DFT results

Calculations on a (100) slab of SrPtAuSn$_{2}$ (≈9-Å-thick layer with the outermost Sn substituted by Pb, indices in the ordered crystal's lattice basis) with DFT (PBEsol) yield a WF of 3.85 eV.

With DFT (PBEsol), we obtain for a LaTaO$_{4}$(001) slab in No. 88 (film thickness 5.7 Å) an ionisation energy of 6.69 eV.

With SevenNet-0 (machine-learned potential), we obtain for ScCo$_{4}$Au in No. 216 a volume of 13.5 A^3/atom.

Calculations on Au$_{4}$InSb$_{3}$ in No. 8 with PET-OMat-S (machine-learned potential) yield a θ$_{D}$^el of 148.9 K.

With r2SCAN meta-GGA, we obtain for Ca$_{2}$Pt$_{3}$Zn in No. 166 a DOS within ~0.4 eV of E$_{F}$ of 0.341 states/eV per atom.

Calculations on Cd substituting for Li in layered LiRhO2 in R-3m (1 in 13) with r2SCAN meta-GGA (remark: doubtful) yield a substitutional energy of 4.01 eV.

Calculations on Zn$_\text{Cu}$ in Rh$_{2}$CuSi in No. 225 (1 of 8 replaced) with r²SCAN+rVV10 yield a substitutional energy of -0.75 eV.

Calculations on Ni$_\text{Al}$ in ScAlO$_{3}$ perovskite (1 of 8 replaced) with r²SCAN+rVV10 yield a substitutional energy of 6.06 eV.

Calculations on Y$_{3}$Ga$_{2}$Sn$_{2}$ in No. 12 with r2SCAN meta-GGA yield a volume of 24.8 A^3/atom.

With BLYP, we obtain for Ir$_{5}$Co$_{9}$ in No. 156 a DOS within ~0.4 eV of E$_{F}$ of 1.264 states/eV per atom, a spin polarization around the Fermi energy of -7.48 % and a highest spin moment of any atom of 1.641 μB.

Calculations on the (110) surface of Mn2FeAs in F-43m (6.0 Å film) with HISS yield a calculated energy band gap of 0.00 eV.

Calculations on Sr$_{6}$S$_{5}$Se in No. 12 with PET-OMat-S (machine-learned potential) yield a minimum optical phonon frequency ω$_{min}$ at the Γ point (imaginary modes negative) of 92.13 cm⁻¹.

Calculations on BiGaO$_{3}$ in No. 14 with r²SCAN+rVV10 (remark: doubtful) yield an orientationally averaged effective hole mass (harmonic average) of 2.080 m_0.

With r2SCAN meta-GGA, we obtain for V$_\text{Cu}^{0}$ (next to 2 Au and 10 Cu) in AuCu$_{5}$ in No. 189 (36 atoms per supercell) a mean radial shift ⟨Δr⟩ of the defect's first neighbours (negative if inward) of -0.020 Å and a maximum atomic displacement in the host lattice of 0.081 Å.

Calculations on P$_\text{C}$ in α-YC$_{2}$ (1 of 16 replaced) with r²SCAN+SOC yield a DOS within ~0.4 eV of E$_{F}$ of 0.244 states/eV per atom.

With r2SCAN meta-GGA, we obtain for K$_{2}$PdCdHgCl$_{8}$ in No. 8 (remark: doubtful: the cell and its end members may not have kept one structure) a ΔE$_{mix}$ vs. C2/m K$_{2}$PdHg$_{2}$Cl$_{8}$ and C2/m K$_{2}$PdCd$_{2}$Cl$_{8}$ of 5.121 meV/atom.